Computed values

Sr₀.₂₅Ba₀.₇₅Cu₂O₂ (No. 141), disordered solid solution
functional: hybrid DFT (HSE06)
calculated electronic band gap Eg with SOC included: 2.68 eV
calculated band gap bowing parameter: 0.14 eV

Lu2Ge2O7 (P41212), (101) surface, ending in O over O, from the bulk band edges
functional: DFT (r2SCAN)
E_vac − E_CBM: 3.37 eV

CoBe5 (F-43m), (110) surface, ending in CoBe3 over 2 Be and, on the other side, ending in 2 Be over CoBe3
functional: DFT (r2SCAN)
mean surface excess energy per unit area: 2.40 J/m²
mean tensile surface stress averaged over in-plane directions: 1.0 N/m

CoGe (No. 62), (011) face, Ge-terminated, with Co beneath
functional: DFT (r2SCAN)
surface energy σ: 1.71 J/m²

Ba₄TeSe₂S (No. 74), (110) face, Ba₄TeSe₂S-terminated, with Ba₄TeSe₂S beneath
functional: r2SCAN+rVV10
occupied surface-state level above the bulk VBM: 0.11 eV
mean in-plane tensile surface stress: 0.6 N/m

Nb₂CTeSe (No. 156)
functional: r2SCAN+rVV10
energy cost of exfoliation per unit area (ΔE_exf): 28.2 meV/Å^2
per-atom exfoliation energy: 55 meV/atom
N(EF) of the monolayer: 0.18 per eV per atom
monolayer band overlap: 0.26 eV
electrostatic potential step across the monolayer: 0.92 eV

MgHg₄S₅ (No. 119), Vac_S⁰ defect, 2c site (0, 0.5, 0.25), under S-rich conditions
functional: r2SCAN+rVV10
defect formation energy: 1.32 eV

Nb₀.₂₅Ta₁.₇₅O₅ (No. 15), disordered solid solution
functional: hybrid DFT (HSE06)
Ec(k ≈ (0, 0.56, 0)) − E_VBM: 4.64 eV
bandgap to the lowest conduction state at the zone-edge wave vector (0.5, 0.5, 0): 4.65 eV
Ec(k ≈ (0.78, 0.01, −0.27)) − E_VBM: 4.66 eV
bandgap to the lowest conduction state at the zone-edge wave vector (1, 0, 0): 4.81 eV

CaV₃Sb₄ (No. 69), (011) face, Sb-terminated, with Sb and V beneath
functional: DFT (r2SCAN)
surface energy σ: 0.91 J/m²

Sr3YMg4 (P4/mmm), (101) surface, ending in Sr over Sr and, on the other side, ending in Mg over Mg
functional: DFT (r2SCAN)
mean surface excess energy per unit area: 0.71 J/m²
mean tensile surface stress averaged over in-plane directions: 0.4 N/m

β1-Cu₃Al (No. 225), (100) face, terminated by a half-occupied layer of Cu, with CuAl beneath
functional: DFT (r2SCAN)
mean in-plane tensile surface stress: 0.7 N/m

RbTmO₂ (No. 166), Tm_Rb defect
functional: r2SCAN with HSE06 band edges
remark: further charges may be stable
ZPL energy for hole capture by the +1 charge state: 4.24 eV
E_rel (h⁺ capture at q = +1): 1.31 eV
average phonon energy ⟨ħω⟩ for hole trapping at a defect of charge +1: 37 meV
lower bound to the Huang-Rhys S factor for hole capture at a centre in charge state +1: 35.2
classical NMP hole-capture barrier (initial charge state +1): 1.64 eV
emission peak energy for radiative hole capture in charge state +1: 2.93 eV

CaFe₂Ti₂(PO₄)₆ (No. 146)
functional: DFT (r2SCAN)
calculated band gap: 1.07 eV

Sr3CaGe2 (Ibam), (010) surface, ending in Sr over Ge
functional: DFT (r2SCAN)
mean in-plane tensile surface stress: 0.9 N/m

AgGaCr₄S₈ (No. 216), (110) face, terminated by S (out of CrS), with Cr (out of CrS), S, AgGaCr₂S₄, S and CrS beneath, from the bulk band edges
functional: DFT (r2SCAN)
E_vac − E_CBM: 4.70 eV

h-BN, Mn_B defect
functional: DD-RSH-CAM
ZPL energy for hole capture by the -1 charge state: 3.46 eV
E_rel (h⁺ capture at q = -1): 0.50 eV
average phonon energy ⟨ħω⟩ for hole trapping at a defect of charge -1: 119 meV
lower bound to the Huang-Rhys S factor for hole capture at a centre in charge state -1: 4.2
classical NMP hole-capture barrier (initial charge state -1): 4.35 eV
emission peak energy for radiative hole capture in charge state -1: 2.96 eV

SrZn₂ (No. 74), Zn vacancy (Vac_Zn) diffusion, path: the easiest
functional: r2SCAN on a learned potential's paths
migration energy ΔEm: 0.72 eV

Cu₂GaBS₄ (No. 82), F_S defect
functional: r2SCAN with HSE06 band edges
remark: further charges may be stable
zero-phonon line for electron capture in charge state +1: 1.77 eV
Franck–Condon shift for electron capture at charge +1: 1.00 eV
average vibrational quantum for electron capture by a centre of charge +1: 28 meV
Huang–Rhys factor S (lower bound, electron capture, q = +1): 35.7
configuration-coordinate crossing-point barrier for electron capture by the +1 charge state: 0.14 eV
Eem (radiative e⁻ capture, initial charge +1): 0.76 eV

Au₀.₇₂₂Bi₁.₂₇₈Se₃ (No. 166), disordered solid solution
functional: r2SCAN+rVV10
remark: The cell didn't keep the structure that is given, since its atoms moved up to 1.1 Å from their sites, so its values are those of a distorted form; Its Au was calculated without spin, though such an ion may have a moment. In our three tests the state with spin was the lower, so these values may be a wrong state's
volume: 27.1 A^3/atom

olivine-type Ca₂GeO₄, Ho_Ca defect, 4c site (0.22, 0.25, 0.49), most favorable growth conditions for this defect
functional: r2SCAN with HSE06 band edges
remark: further charges may be stable
defect formation energy at mid-gap: -0.69 eV

Cs₃InP₂ (No. 2), (110) face, Cs-terminated, with Cs and 2 Cs beneath
functional: r2SCAN+rVV10
depth of empty surface states below the conduction band minimum: 0.40 eV
mean in-plane tensile surface stress: 0.4 N/m

ZrSiO₄ (No. 141), Vac_Si-Hᵢ complex
functional: hybrid DFT (HSE06)
remark: the host may rearrange around v_Si–H_i(+1); v_Si(0) can rearrange into a lower defect; the host may rearrange around v_Si(0); v_Si can rearrange into a lower defect
association energy (positive = bound) for Fermi energy at the valence band edge: 2.17 eV

D019 La₃Al, (101̄1) face, terminated by 2 La, with La beneath
functional: DFT (r2SCAN)
surface energy σ: 0.95 J/m²

Ca₂Hf₇O₁₆ (No. 148), Nb_Hf defect, Wyckoff position 3a (0, 0, 0)
functional: DD-RSH-CAM
(+1/0) defect level above the top of the valence band: 4.55 eV
(+1/0) defect level below the bottom of the conduction band: 2.56 eV
(−2/−3) defect level above the top of the valence band: 6.75 eV
(−2/−3) defect level below the bottom of the conduction band: 0.35 eV

CaAlO(BO₃) (No. 37), (010) face, O-terminated, with Ca beneath, from the bulk band edges
functional: DFT (r2SCAN)
IP: 6.60 eV

rhombohedral Al₄C₃ (No. 166), Ti_Al defect, on the 6c site with fractional coordinates (0, 0, 0.13)
functional: hybrid DFT (HSE06)
remark: further charges may be stable
(+1/0) defect level above the top of the valence band: 2.14 eV
(+1/0) defect level below the bottom of the conduction band: 0.02 eV

H-LaBO3 (P21/m), Cl on O's site, site 2e at 0.83 0.25 0.88
functional: r2SCAN with HSE06 band edges
300 K emission peak width (FWHM) for capture of a VBM hole by the 0 charge state: 1.04 eV

Ba₂ScO₄ (No. 139), (103) face, terminated by a half-occupied layer of ScO, with Ba beneath
functional: DFT (r2SCAN)
mean in-plane tensile surface stress: 0.3 N/m

BaSrNb₄O₁₂ (No. 123), (100) face, terminated by a half-occupied layer of O, with SrNb₂O₂ beneath, from the bulk band edges
functional: DFT (r2SCAN)
IP: 7.35 eV

Ba₅Pt₂O₉ (No. 150), Hᵢ defect, in the growth limit that most favours this defect
functional: r2SCAN with HSE06 band edges
defect formation energy at mid-gap: 1.14 eV

alpha-MoO₃, Moᵢ defect, assuming phase equilibrium with the bulk decomposition products
functional: r2SCAN+rVV10 with HSE06 band edges
remark: further charges may be stable
defect formation energy at mid-gap: 2.73 eV

Ga5P3Se3 (Pmm2), Si on Ga's site, site 1a at 0 0 0
functional: r2SCAN with HSE06 band edges
remark: further charges may be stable
(+1/−1) defect level above the top of the valence band: 1.51 eV
(+1/−1) defect level below the bottom of the conduction band: 0.08 eV